{"compound": "NaIn3", "space_group": "#221", "method": "PBEsol", "ρ [g cm⁻³]": 6.195, "mean distance to the closest neighbouring atom [angstrom]": 3.266, "a [angstrom]": 4.618, "average of the 12 shortest interatomic distances from the Na site [angstrom]": 3.266}
{"compound": "CaAu2", "space_group": "P6/mmm", "method": "r2SCAN", "ρ [g cm⁻³]": 10.63, "mean distance to the closest neighbouring atom [angstrom]": 2.889, "a [angstrom]": 4.700, "lattice parameter c [angstrom]": 3.545, "average of the 12 shortest interatomic distances from the Ca site [angstrom]": 3.241}